First-principles data

rhombohedral LaBr2 in R3m
functional: r2SCAN+D4
remark: doubtful: the average over energy may be far from the value at the Fermi level itself, and can even change the other way
density of states within about 0.2 eV of the Fermi level: 1.482 states/eV per atom